- CsRbPt [Pnma]: r2SCAN density 6.03 g/cm³, cohesive energy 2.45 eV/atom